Relaxed structures from a DFT study of interstitial B at the Si core of the basal 90° Shockley partial in SiC (P63mc)

They can include metastable forms and reference structures, such as a clean host or a free molecule. Learned potentials proposed many of the starting structures, and made any amorphous part.

The defect in the dipole's cell (BC448Si448, charge -2, net moment 1 μB), relaxed in r2SCAN:
897
Lattice="19.5527 -20.1928 -1.5565 17.7566 20.1928 1.5522 0 0 12.3107" pbc="T T T"
Si 8.978 -2.388 -0.186
C 8.894 -5.504 -0.065
C 17.578 -17.97 -0.019
Si 19.365 -17.345 -0.013
C 19.452 -15.45 -0.014
Si 15.931 -14.804 -0.014
Si 21.239 -14.823 -0.014
C 15.968 -12.911 -0.013
C 21.283 -12.92 -0.016
Si 14.202 -12.284 -0.016
Si 19.51 -12.288 -0.015
Si 24.853 -12.305 -0.022
C 14.205 -10.407 -0.016
C 19.523 -10.395 -0.014
C 24.869 -10.395 -0.017
Si 12.43 -9.797 -0.018
Si 17.744 -9.767 -0.014
Si 28.436 -9.761 -0.02
Si 23.09 -9.745 -0.014
C 12.415 -7.92 -0.021
C 17.726 -7.874 -0.012
C 23.089 -7.834 -0.011
C 28.452 -7.838 -0.015
Si 8.887 -7.355 -0.037
Si 14.175 -7.287 -0.014
Si 19.497 -7.236 -0.01
Si 24.875 -7.177 -0.012
Si 30.25 -7.226 -0.013
C 14.134 -5.408 -0.009
C 19.444 -5.347 -0.007
C 24.86 -5.265 -0.009
C 30.293 -5.333 -0.009
Si 10.649 -4.889 -0.02
Si 5.414 -4.812 -0.023
Si 15.88 -4.749 -0.006
Si 21.213 -4.694 -0.008
Si 32.105 -4.712 -0.01
Si 26.664 -4.582 0.003
C 10.655 -3.057 -0.009
C 5.496 -2.925 -0.02
C 15.775 -2.858 0.004
C 21.087 -2.804 -0.006
C 32.213 -2.815 -0.009
C 26.665 -2.626 0.019
Si 13.992 -2.256 0.005
Si 3.796 -2.238 0.009
Si 19.269 -2.192 0
Si 30.429 -2.159 -0.021
Si 24.705 -2.048 -0.012
C 13.78 -0.368 0.029
C 19.027 -0.31 0.011
C 36.016 -0.308 -0.01
C 24.217 -0.21 -0.01
C 4.059 -0.345 0.07
Si 5.934 0.244 0.121
Si 11.989 0.227 0.071
Si 27.104 0.594 0.609
Si 9.405 0.203 1.201
C 8.076 -3.028 1.362
C 8.964 2.094 1.412
C 20.233 -17.98 1.53
Si 22.038 -17.361 1.534
C 22.118 -15.465 1.527
C 16.806 -15.436 1.524
Si 18.581 -14.81 1.524
Si 23.917 -14.848 1.519
C 13.324 -12.886 1.525
C 18.624 -12.913 1.524
C 23.954 -12.937 1.519
Si 16.855 -12.285 1.523
Si 22.179 -12.291 1.522
C 11.55 -10.412 1.522
C 16.862 -10.4 1.524
C 22.194 -10.39 1.524
C 27.542 -10.41 1.519
Si 9.774 -9.809 1.519
Si 15.085 -9.78 1.524
Si 20.412 -9.757 1.526
Si 25.764 -9.747 1.522
C 9.768 -7.942 1.508
C 15.067 -7.896 1.524
C 20.399 -7.857 1.528
C 25.771 -7.828 1.526
Si 11.533 -7.329 1.523
Si 16.829 -7.257 1.527
Si 22.179 -7.212 1.528
Si 27.559 -7.181 1.526
C 6.261 -5.455 1.514
C 11.513 -5.466 1.528
C 16.778 -5.372 1.532
C 22.134 -5.319 1.529
C 27.575 -5.267 1.533
Si 8.034 -4.878 1.456
Si 13.247 -4.79 1.529
Si 18.535 -4.723 1.533
Si 29.404 -4.666 1.529
Si 23.915 -4.649 1.524
C 2.898 -2.871 1.54
C 13.169 -2.899 1.542
C 18.413 -2.831 1.539
C 23.804 -2.757 1.516
C 29.487 -2.776 1.532
Si 6.377 -2.358 1.525
Si 11.399 -2.313 1.526
Si 16.613 -2.216 1.545
Si 21.954 -2.159 1.53
Si 33.142 -2.185 1.531
C 1.352 -0.318 1.548
C 21.662 -0.282 1.545
C 33.385 -0.293 1.51
Si 19.877 0.331 1.549
Si 35.17 0.329 1.527
Si 29.953 0.373 1.529
Si 25.015 0.575 1.494
C 3.353 2.195 1.548
C 19.706 2.225 1.548
Si 5.179 2.798 1.542
Si 10.749 2.756 1.515
Si 16.148 2.82 1.549
Si 21.453 2.871 1.547
Si 31.848 2.879 1.539
C 5.247 4.699 1.533
C 10.684 4.658 1.53
C 16.062 4.711 1.544
C 21.384 4.759 1.548
C 31.917 4.77 1.539
Si 7.054 5.31 1.507
Si 12.467 5.313 1.539
Si 17.834 5.355 1.545
Si 28.414 5.448 1.54
C 7.077 7.23 1.524
C 12.443 7.222 1.54
C 17.795 7.251 1.543
C 23.111 7.295 1.546
C 28.423 7.319 1.538
Si 10.655 7.852 1.536
Si 16.013 7.867 1.543
Si 21.338 7.891 1.544
Si 26.647 7.912 1.54
C 10.661 9.766 1.54
C 16.009 9.761 1.542
C 21.328 9.77 1.541
C 26.645 9.778 1.534
Si 14.233 10.396 1.542
Si 19.559 10.397 1.542
Si 24.869 10.383 1.537
C 14.259 12.3 1.544
C 19.576 12.288 1.543
C 24.869 12.253 1.533
Si 16.046 12.925 1.544
Si 21.351 12.899 1.54
C 16.107 14.818 1.547
C 21.395 14.782 1.541
Si 17.9 15.448 1.547
Si 27.693 -2.077 1.575
C 11.153 -0.423 1.592
C 16.38 -0.332 1.566
Si 3.154 0.303 1.565
Si 14.565 0.282 1.586
C 14.374 2.176 1.552
C 30.082 2.274 1.552
C 24.859 2.437 1.561
Si 26.626 3.013 1.606
C 26.645 4.87 1.574
Si 23.137 5.415 1.551
C 18.017 17.344 1.553
Si 16.266 17.989 1.55
C 6.747 -0.522 1.758
C 28.214 -0.25 1.784
C 8.279 -0.528 2.472
Si 8.812 -2.358 2.905
Si 8.887 -7.342 3.043
C 8.883 -5.48 3.019
Si 10.623 -4.834 3.048
C 26.576 -2.685 3.04
Si 24.676 -2.098 3.043
C 30.836 -0.251 3.034
C 24.326 -0.225 3.048
Si 7.939 2.719 2.971
C 7.952 4.641 3.024
C 17.58 -17.967 3.063
Si 19.365 -17.342 3.067
C 19.452 -15.448 3.065
Si 15.947 -14.786 3.063
Si 21.239 -14.821 3.064
C 15.978 -12.899 3.064
C 21.283 -12.919 3.062
Si 14.207 -12.282 3.064
Si 19.51 -12.287 3.064
Si 24.855 -12.307 3.056
C 14.208 -10.406 3.063
C 19.523 -10.395 3.065
C 24.87 -10.396 3.061
Si 12.433 -9.8 3.061
Si 17.743 -9.768 3.065
Si 28.436 -9.758 3.06
Si 23.088 -9.749 3.063
C 12.421 -7.929 3.057
C 17.725 -7.874 3.066
C 23.083 -7.841 3.066
C 28.45 -7.833 3.067
Si 14.177 -7.288 3.062
Si 19.496 -7.237 3.067
Si 24.867 -7.188 3.064
Si 30.244 -7.209 3.073
C 14.137 -5.409 3.064
C 19.443 -5.349 3.071
C 24.841 -5.283 3.063
C 30.279 -5.298 3.083
Si 5.415 -4.818 3.063
Si 15.88 -4.748 3.071
Si 21.212 -4.697 3.07
Si 32.101 -4.702 3.072
Si 26.632 -4.608 3.056
C 5.502 -2.939 3.072
C 10.578 -2.938 3.056
C 15.771 -2.855 3.08
C 21.089 -2.807 3.073
C 32.205 -2.81 3.078
Si 3.791 -2.247 3.079
Si 13.982 -2.25 3.087
Si 19.272 -2.195 3.078
Si 30.429 -2.112 3.07
C 13.692 -0.368 3.142
C 3.975 -0.349 3.109
C 19.035 -0.312 3.086
C 36.021 -0.306 3.074
Si 5.767 0.241 3.145
Si 0.511 0.32 3.092
Si 17.241 0.31 3.093
Si 22.516 0.363 3.074
Si 32.574 0.352 3.058
C 6.066 2.132 3.066
C 11.657 2.118 3.086
C 17.059 2.204 3.086
C 32.716 2.25 3.072
C 22.327 2.256 3.093
C 27.522 2.384 3.134
Si 13.448 2.78 3.091
Si 18.817 2.843 3.085
Si 24.042 2.95 3.112
Si 34.483 2.865 3.073
Si 29.271 2.991 3.084
C 13.373 4.679 3.081
C 18.732 4.733 3.084
C 24.011 4.824 3.106
C 29.295 4.849 3.075
Si 9.756 5.278 3.064
Si 15.154 5.333 3.083
Si 20.495 5.376 3.086
Si 31.064 5.428 3.077
Si 25.765 5.465 3.099
C 9.757 7.205 3.073
C 15.121 7.235 3.082
C 20.458 7.267 3.083
C 25.76 7.33 3.085
Si 7.978 7.865 3.067
Si 13.334 7.856 3.081
Si 18.682 7.878 3.082
Si 23.987 7.911 3.085
Si 29.307 7.914 3.077
C 13.336 9.759 3.082
C 18.673 9.766 3.081
C 23.981 9.779 3.078
Si 11.558 10.41 3.082
Si 16.901 10.397 3.081
Si 22.211 10.394 3.08
C 11.581 12.325 3.088
C 16.925 12.294 3.083
C 22.22 12.274 3.079
Si 13.376 12.941 3.085
Si 18.704 12.917 3.082
Si 23.994 12.869 3.072
C 13.432 14.836 3.089
C 18.762 14.807 3.085
Si 20.545 15.428 3.083
Si 15.236 15.46 3.088
C 15.353 17.356 3.091
Si 18.92 17.978 3.093
Si 11.818 0.217 3.187
Si 27.892 0.564 3.435
Si 8.34 0.213 4.293
C 8.062 -3.007 4.495
Si 29.975 0.534 4.501
C 8.793 2.081 4.502
C 20.229 -17.979 4.607
Si 22.033 -17.358 4.61
C 22.117 -15.463 4.602
C 16.804 -15.437 4.603
Si 18.58 -14.811 4.605
Si 23.916 -14.847 4.595
C 13.324 -12.889 4.603
C 18.623 -12.914 4.604
C 23.953 -12.936 4.595
Si 16.855 -12.285 4.605
Si 22.178 -12.292 4.601
C 11.551 -10.412 4.601
C 16.861 -10.4 4.605
C 22.193 -10.392 4.602
C 27.541 -10.41 4.596
Si 9.775 -9.81 4.596
Si 15.085 -9.78 4.604
Si 20.411 -9.758 4.604
Si 25.764 -9.747 4.6
C 9.769 -7.945 4.582
C 15.066 -7.894 4.603
C 20.398 -7.858 4.606
C 25.767 -7.827 4.604
Si 11.532 -7.326 4.588
Si 16.829 -7.258 4.606
Si 22.177 -7.215 4.606
Si 27.552 -7.171 4.604
C 6.262 -5.461 4.596
C 11.512 -5.46 4.581
C 16.777 -5.372 4.609
C 22.133 -5.321 4.608
C 27.546 -5.244 4.609
Si 8.026 -4.869 4.555
Si 13.253 -4.801 4.603
Si 18.534 -4.724 4.611
Si 23.914 -4.657 4.605
Si 29.35 -4.599 4.604
C 2.901 -2.865 4.62
C 13.184 -2.92 4.614
C 18.414 -2.833 4.616
C 23.812 -2.761 4.601
C 29.354 -2.628 4.599
Si 11.418 -2.366 4.626
Si 6.381 -2.299 4.608
Si 16.615 -2.218 4.619
Si 21.958 -2.162 4.613
Si 33.146 -2.179 4.607
Si 27.372 -2.049 4.631
C 1.366 -0.317 4.642
C 16.394 -0.333 4.627
C 21.681 -0.285 4.612
C 33.393 -0.289 4.603
Si 14.59 0.284 4.642
Si 19.886 0.329 4.62
Si 35.173 0.332 4.614
Si 25.086 0.394 4.628
C 3.367 2.19 4.633
C 14.389 2.178 4.624
C 19.705 2.223 4.625
C 24.943 2.3 4.629
C 30.149 2.393 4.61
Si 10.68 2.683 4.598
Si 5.199 2.784 4.626
Si 16.154 2.823 4.624
Si 21.452 2.865 4.631
Si 31.893 2.93 4.613
Si 26.655 3.001 4.645
C 10.651 4.617 4.609
C 5.254 4.689 4.614
C 16.065 4.713 4.621
C 21.381 4.756 4.626
C 31.942 4.807 4.614
C 26.647 4.861 4.629
Si 7.061 5.296 4.586
Si 12.45 5.293 4.616
Si 17.836 5.356 4.622
Si 23.131 5.422 4.633
Si 28.418 5.449 4.623
C 7.08 7.222 4.602
C 12.434 7.212 4.617
C 17.796 7.252 4.621
C 23.107 7.301 4.625
C 28.423 7.321 4.618
Si 10.652 7.852 4.613
Si 16.014 7.868 4.62
Si 21.336 7.893 4.622
Si 26.647 7.919 4.621
C 10.66 9.766 4.617
C 16.01 9.762 4.62
C 21.327 9.772 4.619
C 26.645 9.781 4.613
Si 14.234 10.399 4.62
Si 19.558 10.397 4.62
Si 24.87 10.388 4.615
C 14.261 12.302 4.622
C 19.575 12.287 4.621
C 24.87 12.259 4.61
Si 16.048 12.926 4.622
Si 21.35 12.899 4.619
C 16.11 14.818 4.625
C 21.395 14.78 4.62
Si 17.901 15.449 4.625
C 18.02 17.346 4.632
Si 16.269 17.991 4.63
C 6.595 -0.402 4.687
C 26.843 -0.237 4.673
Si 3.181 0.299 4.667
C 11.023 -0.536 4.836
C 9.482 -0.556 5.512
Si 8.978 -2.388 5.97
C 17.573 -17.97 6.144
Si 19.362 -17.345 6.147
C 19.451 -15.451 6.145
Si 15.93 -14.804 6.141
Si 21.238 -14.823 6.143
C 15.969 -12.911 6.141
C 21.283 -12.92 6.141
Si 14.202 -12.285 6.143
Si 19.51 -12.289 6.143
Si 24.853 -12.305 6.134
C 14.205 -10.407 6.142
C 19.523 -10.396 6.143
C 24.868 -10.395 6.139
Si 12.43 -9.797 6.14
Si 17.744 -9.768 6.144
Si 28.436 -9.758 6.135
Si 23.087 -9.749 6.142
C 12.415 -7.92 6.135
C 17.725 -7.875 6.145
C 23.081 -7.842 6.145
C 28.449 -7.832 6.14
Si 8.887 -7.355 6.119
Si 14.175 -7.287 6.143
Si 19.496 -7.238 6.146
Si 24.865 -7.188 6.144
Si 30.243 -7.207 6.133
C 8.894 -5.504 6.091
C 14.134 -5.409 6.146
C 19.442 -5.35 6.149
C 24.837 -5.284 6.149
C 30.275 -5.294 6.128
Si 10.649 -4.889 6.135
Si 5.414 -4.812 6.133
Si 15.88 -4.75 6.15
Si 21.211 -4.699 6.149
Si 32.094 -4.695 6.139
C 10.655 -3.057 6.146
C 5.497 -2.925 6.136
C 32.187 -2.796 6.132
Si 30.398 -2.102 6.122
C 30.723 -0.224 6.074
Si 32.522 0.359 6.12
C 11.683 2.119 6.142
Si 7.95 2.723 6.09
Si 29.265 2.959 6.15
C 7.955 4.644 6.124
Si 9.757 5.282 6.143
Si 7.978 7.865 6.144
Si 26.628 -4.608 6.167
C 15.776 -2.859 6.159
C 21.087 -2.809 6.151
C 26.567 -2.692 6.199
Si 13.992 -2.256 6.16
Si 3.796 -2.238 6.165
Si 19.27 -2.195 6.155
Si 24.645 -2.097 6.175
C 13.78 -0.369 6.184
C 4.059 -0.345 6.226
C 19.032 -0.312 6.159
C 24.264 -0.258 6.174
C 36.016 -0.306 6.155
Si 11.989 0.226 6.226
Si 0.5 0.321 6.169
Si 17.231 0.309 6.169
Si 22.512 0.346 6.169
C 6.097 2.141 6.182
C 17.055 2.203 6.165
C 22.336 2.248 6.161
C 32.707 2.25 6.15
C 27.514 2.421 6.164
Si 13.46 2.792 6.154
Si 18.814 2.841 6.164
Si 24.065 2.922 6.167
Si 34.479 2.863 6.156
C 13.377 4.685 6.156
C 18.73 4.732 6.161
C 24.018 4.806 6.158
C 29.295 4.834 6.159
Si 15.157 5.336 6.157
Si 20.493 5.375 6.163
Si 31.061 5.423 6.154
Si 25.771 5.454 6.168
C 9.757 7.207 6.15
C 15.122 7.237 6.158
C 20.457 7.266 6.16
C 25.762 7.323 6.16
Si 13.334 7.856 6.155
Si 18.681 7.878 6.16
Si 23.989 7.91 6.16
Si 29.308 7.913 6.157
C 13.336 9.759 6.156
C 18.673 9.766 6.159
C 23.983 9.778 6.155
Si 11.558 10.411 6.156
Si 16.901 10.397 6.159
Si 22.212 10.393 6.157
C 11.583 12.324 6.16
C 16.926 12.294 6.161
C 22.22 12.273 6.156
Si 13.377 12.943 6.161
Si 18.705 12.918 6.16
Si 23.995 12.866 6.151
C 13.433 14.838 6.164
C 18.763 14.808 6.163
Si 20.546 15.43 6.162
Si 15.236 15.461 6.164
C 15.355 17.357 6.167
Si 18.922 17.979 6.174
Si 5.933 0.244 6.277
Si 27.18 0.592 6.312
Si 9.406 0.203 7.356
C 8.076 -3.028 7.518
C 28.2 -0.24 7.543
Si 8.034 -4.878 7.611
Si 29.916 0.386 7.636
C 8.964 2.094 7.567
C 20.23 -17.982 7.687
Si 22.036 -17.362 7.69
C 22.117 -15.466 7.683
C 16.795 -15.444 7.681
Si 18.573 -14.815 7.682
Si 23.917 -14.849 7.675
C 13.321 -12.9 7.68
C 18.62 -12.917 7.681
C 23.953 -12.937 7.675
Si 16.85 -12.291 7.682
Si 22.178 -12.292 7.679
C 11.55 -10.417 7.68
C 16.86 -10.404 7.682
C 22.194 -10.392 7.681
C 27.542 -10.41 7.673
Si 9.775 -9.812 7.676
Si 15.085 -9.783 7.681
Si 20.411 -9.759 7.682
Si 25.764 -9.747 7.678
C 9.769 -7.944 7.665
C 15.067 -7.897 7.68
C 20.398 -7.86 7.685
C 25.769 -7.828 7.682
Si 11.534 -7.329 7.679
Si 16.829 -7.258 7.684
Si 22.176 -7.215 7.685
Si 27.557 -7.179 7.683
C 6.262 -5.455 7.67
C 11.513 -5.466 7.683
C 16.777 -5.373 7.688
C 22.129 -5.325 7.688
C 27.569 -5.265 7.687
Si 13.247 -4.79 7.685
Si 18.535 -4.723 7.689
Si 23.908 -4.657 7.692
Si 29.397 -4.658 7.682
C 2.897 -2.871 7.695
C 13.17 -2.899 7.698
C 18.414 -2.832 7.695
C 23.788 -2.774 7.701
C 29.474 -2.767 7.677
Si 6.377 -2.358 7.681
Si 11.399 -2.313 7.681
Si 16.614 -2.217 7.7
Si 21.95 -2.16 7.696
Si 33.131 -2.182 7.677
Si 27.678 -2.063 7.669
C 11.153 -0.423 7.747
C 1.351 -0.318 7.706
C 16.381 -0.332 7.718
C 21.65 -0.289 7.691
C 33.357 -0.289 7.671
Si 3.154 0.303 7.722
Si 14.566 0.282 7.74
Si 19.876 0.329 7.697
Si 35.154 0.33 7.688
Si 25.196 0.521 7.708
C 3.352 2.195 7.705
C 14.374 2.176 7.706
C 19.707 2.224 7.699
C 30.078 2.28 7.684
C 24.908 2.39 7.713
Si 5.179 2.798 7.698
Si 10.749 2.756 7.67
Si 16.147 2.82 7.703
Si 21.458 2.865 7.699
Si 31.842 2.88 7.688
Si 26.643 3.019 7.708
C 5.247 4.698 7.689
C 10.684 4.657 7.685
C 16.061 4.711 7.699
C 21.384 4.756 7.699
C 31.917 4.771 7.692
C 26.653 4.874 7.707
Si 7.054 5.309 7.662
Si 12.467 5.313 7.694
Si 17.833 5.355 7.699
Si 23.14 5.41 7.7
Si 28.422 5.446 7.7
C 7.077 7.23 7.68
C 12.442 7.223 7.695
C 17.795 7.251 7.698
C 23.112 7.293 7.697
C 28.426 7.318 7.696
Si 10.654 7.852 7.691
Si 16.012 7.867 7.698
Si 21.339 7.89 7.698
Si 26.649 7.909 7.7
C 10.66 9.766 7.693
C 16.009 9.761 7.698
C 21.329 9.77 7.696
C 26.645 9.776 7.691
Si 14.233 10.397 7.696
Si 19.56 10.396 7.698
Si 24.87 10.383 7.693
C 14.261 12.301 7.698
C 19.576 12.288 7.698
C 24.87 12.253 7.689
Si 16.047 12.926 7.699
Si 21.351 12.899 7.696
C 16.109 14.818 7.701
C 21.396 14.782 7.697
Si 17.9 15.448 7.703
C 18.018 17.344 7.709
Si 16.267 17.991 7.706
C 6.748 -0.522 7.913
C 8.279 -0.528 8.627
Si 27.295 0.487 9.037
Si 8.812 -2.359 9.06
Si 7.939 2.719 9.126
C 17.567 -17.973 9.218
Si 19.357 -17.346 9.222
C 19.447 -15.452 9.22
Si 15.925 -14.809 9.22
Si 21.235 -14.823 9.219
C 15.967 -12.915 9.22
C 21.281 -12.92 9.218
Si 14.201 -12.291 9.22
Si 19.508 -12.289 9.22
Si 24.855 -12.307 9.211
C 14.207 -10.413 9.219
C 19.522 -10.396 9.221
C 24.87 -10.396 9.216
Si 12.432 -9.802 9.217
Si 17.743 -9.769 9.221
Si 28.436 -9.76 9.215
Si 23.09 -9.747 9.219
C 12.422 -7.931 9.213
C 17.725 -7.876 9.222
C 23.087 -7.837 9.222
C 28.451 -7.837 9.22
Si 8.887 -7.343 9.199
Si 14.177 -7.288 9.217
Si 19.496 -7.237 9.224
Si 24.872 -7.18 9.222
Si 30.249 -7.223 9.218
C 8.883 -5.481 9.174
C 14.137 -5.409 9.219
C 19.443 -5.349 9.228
C 24.853 -5.272 9.225
C 30.291 -5.328 9.219
Si 5.414 -4.818 9.219
Si 10.623 -4.834 9.204
Si 15.879 -4.748 9.227
Si 21.212 -4.696 9.229
Si 32.103 -4.709 9.22
Si 26.65 -4.583 9.216
C 5.502 -2.94 9.227
C 10.578 -2.938 9.211
C 15.771 -2.855 9.236
C 21.086 -2.807 9.234
C 32.211 -2.816 9.219
C 26.626 -2.64 9.194
Si 3.791 -2.248 9.235
Si 13.982 -2.25 9.242
Si 19.27 -2.193 9.235
Si 24.682 -2.067 9.224
Si 30.429 -2.145 9.222
C 19.03 -0.311 9.236
C 30.74 -0.262 9.192
C 36.009 -0.307 9.231
C 24.239 -0.239 9.194
Si 0.505 0.319 9.248
Si 17.239 0.31 9.245
Si 32.512 0.343 9.213
Si 22.492 0.354 9.223
C 6.067 2.132 9.221
C 11.657 2.118 9.241
C 17.058 2.204 9.239
C 32.683 2.237 9.23
C 22.324 2.254 9.238
C 27.496 2.367 9.222
Si 13.448 2.78 9.246
Si 18.816 2.843 9.237
Si 24.047 2.943 9.246
Si 29.236 2.926 9.227
Si 34.461 2.857 9.233
C 7.952 4.641 9.18
C 13.373 4.679 9.236
C 18.732 4.733 9.237
C 24.013 4.821 9.245
C 29.29 4.81 9.234
Si 9.756 5.278 9.219
Si 15.154 5.333 9.238
Si 20.495 5.375 9.237
Si 31.05 5.408 9.233
C 9.757 7.205 9.228
C 15.121 7.236 9.237
C 20.458 7.267 9.236
C 25.765 7.312 9.242
Si 7.978 7.865 9.222
Si 13.334 7.856 9.236
Si 18.682 7.878 9.236
Si 23.992 7.903 9.237
Si 29.307 7.906 9.236
C 13.336 9.759 9.235
C 18.673 9.766 9.236
C 23.984 9.773 9.232
Si 11.558 10.412 9.231
Si 16.901 10.397 9.236
Si 22.213 10.391 9.235
C 11.58 12.327 9.23
C 16.925 12.294 9.238
C 22.221 12.273 9.234
Si 13.375 12.943 9.234
Si 18.704 12.917 9.238
Si 23.995 12.867 9.227
C 13.429 14.839 9.233
C 18.762 14.807 9.24
Si 20.545 15.427 9.239
Si 15.233 15.462 9.238
C 15.347 17.36 9.239
Si 18.919 17.978 9.249
C 13.693 -0.368 9.297
C 3.977 -0.349 9.264
Si 5.767 0.241 9.3
Si 11.819 0.217 9.342
Si 25.776 5.437 9.254
Si 8.341 0.213 10.448
C 28.183 -0.284 10.454
Si 23.916 -14.847 10.75
C 23.953 -12.936 10.75
Si 9.775 -9.813 10.75
C 9.769 -7.946 10.737
Si 11.532 -7.327 10.742
C 11.511 -5.46 10.736
Si 8.025 -4.869 10.71
C 8.062 -3.007 10.65
Si 27.641 -2.062 10.713
Si 25.049 0.447 10.733
Si 29.864 0.384 10.718
C 8.793 2.081 10.657
Si 7.061 5.296 10.741
C 20.229 -17.98 10.759
Si 22.033 -17.359 10.763
C 22.117 -15.464 10.756
C 16.796 -15.445 10.758
Si 18.574 -14.815 10.759
C 13.319 -12.902 10.759
C 18.62 -12.917 10.759
Si 16.85 -12.291 10.758
Si 22.178 -12.29 10.755
C 11.55 -10.417 10.754
C 16.86 -10.404 10.759
C 22.195 -10.39 10.758
C 27.542 -10.411 10.751
Si 15.085 -9.781 10.757
Si 20.413 -9.756 10.759
Si 25.765 -9.746 10.755
C 15.066 -7.895 10.758
C 20.402 -7.856 10.761
C 25.771 -7.825 10.759
Si 16.829 -7.257 10.761
Si 22.182 -7.209 10.762
Si 27.556 -7.172 10.759
C 6.262 -5.462 10.751
C 16.777 -5.372 10.765
C 22.14 -5.314 10.765
C 27.568 -5.247 10.762
Si 13.253 -4.801 10.759
Si 18.534 -4.723 10.767
Si 29.402 -4.667 10.762
Si 23.925 -4.641 10.766
C 2.899 -2.865 10.775
C 13.184 -2.92 10.769
C 18.412 -2.831 10.773
C 29.479 -2.785 10.762
C 23.825 -2.748 10.769
Si 11.418 -2.366 10.781
Si 6.381 -2.299 10.763
Si 16.614 -2.216 10.775
Si 21.962 -2.151 10.768
Si 33.141 -2.189 10.759
C 6.596 -0.402 10.842
C 1.366 -0.318 10.795
C 16.394 -0.331 10.783
C 21.644 -0.282 10.767
C 33.359 -0.296 10.756
Si 3.181 0.298 10.821
Si 14.591 0.285 10.798
Si 19.869 0.33 10.775
Si 35.152 0.327 10.767
C 3.367 2.189 10.788
C 14.39 2.178 10.78
C 19.7 2.225 10.777
C 24.89 2.343 10.781
C 30.053 2.276 10.776
Si 10.68 2.683 10.754
Si 5.199 2.783 10.781
Si 16.155 2.823 10.778
Si 21.447 2.87 10.773
Si 26.646 2.91 10.799
Si 31.825 2.875 10.77
C 10.652 4.617 10.765
C 5.254 4.688 10.769
C 16.066 4.713 10.776
C 21.381 4.76 10.777
C 26.655 4.807 10.79
C 31.911 4.765 10.772
Si 12.45 5.293 10.771
Si 17.837 5.356 10.776
Si 23.132 5.423 10.776
Si 28.414 5.419 10.776
C 7.08 7.222 10.757
C 12.435 7.211 10.772
C 17.797 7.252 10.776
C 23.108 7.3 10.776
C 28.422 7.301 10.773
Si 10.653 7.853 10.768
Si 16.014 7.867 10.775
Si 21.337 7.892 10.775
Si 26.65 7.907 10.775
C 10.661 9.766 10.77
C 16.01 9.762 10.775
C 21.327 9.771 10.774
C 26.646 9.773 10.768
Si 14.233 10.399 10.773
Si 19.559 10.397 10.775
Si 24.871 10.382 10.77
C 14.259 12.303 10.774
C 19.575 12.287 10.776
C 24.871 12.255 10.765
Si 16.046 12.927 10.776
Si 21.35 12.898 10.774
C 16.107 14.82 10.777
C 21.395 14.779 10.775
Si 17.899 15.449 10.779
C 18.016 17.347 10.786
Si 16.263 17.99 10.782
C 11.024 -0.536 10.991
B 26.84 -0.079 11.177
C 9.483 -0.556 11.668
Si 7.95 2.723 12.245
C 30.704 -0.269 12.271
Si 0.5 0.32 12.32
Si 17.229 0.31 12.329
Si 32.508 0.342 12.29
Si 22.471 0.366 12.304
C 6.098 2.141 12.337
C 11.684 2.119 12.297
C 17.055 2.204 12.322
C 32.684 2.235 12.305
C 22.314 2.262 12.315
Si 13.461 2.792 12.31
Si 18.815 2.842 12.319
Si 29.228 2.917 12.335
Si 34.464 2.855 12.308
Si 24.032 2.959 12.308
C 7.955 4.645 12.279
C 13.378 4.685 12.311
C 18.732 4.732 12.317
C 24.01 4.828 12.314
C 29.283 4.803 12.318
Si 9.757 5.282 12.299
Si 15.158 5.336 12.313
Si 20.495 5.375 12.317
Si 25.776 5.434 12.321
Si 31.047 5.404 12.311
C 9.758 7.208 12.305
C 15.123 7.237 12.313
C 20.459 7.267 12.316
C 25.766 7.31 12.314
Si 7.978 7.865 12.299
Si 13.335 7.855 12.31
Si 18.682 7.878 12.315
Si 23.992 7.902 12.314
Si 29.306 7.907 12.309
C 13.338 9.757 12.311
C 18.673 9.766 12.314
C 23.984 9.773 12.31
Si 11.56 10.407 12.311
Si 16.9 10.397 12.314
Si 22.213 10.39 12.312
C 11.585 12.316 12.313
C 16.924 12.295 12.315
C 22.221 12.272 12.312
Si 13.377 12.939 12.315
Si 18.704 12.918 12.315
Si 23.995 12.865 12.306
C 13.434 14.833 12.316
C 18.761 14.808 12.317
Si 20.545 15.43 12.317
Si 15.235 15.46 12.318
C 15.353 17.356 12.321
Si 18.92 17.979 12.328
C 27.475 2.384 12.412
